compound  space group  case  method  remark  result
Mg2Pt9Ru  P4/mmm  Ag substitutional on Pt (site 3 of 4), 1 in 18  optB86b-vdW  doubtful: it includes the strain energy of another functional's geometry  substitution energy E_sub 0.59 eV
SnTe3  P4/nmm  (100) surface, 8.8 Å film  DFT (r2SCAN)  -  average nearest-neighbor distance 2.904 angstrom; slab thickness between the outermost nuclei 7.091 angstrom; smallest interatomic separation 2.690 angstrom